Formula & Case & Theory & Remark & Net s spin on the atom (in its PAW sphere) [electrons] & Net p spin on the atom (in its PAW sphere) [electrons] \\
\hline
InGaZnO4 quenched into the amorphous state at 270 K ps⁻¹ & O atom (neighbours Zn at 2.03 Å (which has 5 O), In at 2.09 Å (4 O), Zn at 2.20 Å (5 O), In at 2.21 Å (6 O); 3.37 Å from the defect) at an O vacancy holding one H (charge 0; as H on metal; the missing O was bonded to 1 In, 1 Ga and 2 Zn; nearest metals Ga at 1.8 Å, Zn at 1.9 Å, Zn at 2.2 Å, In at 2.4 Å and Zn at 3.4 Å) & LAK on r2SCAN geometries & a learned potential made the glass; it may ionize in a larger cell; this form is never the stable one in HSE06 & 0.004 & 0.048 \\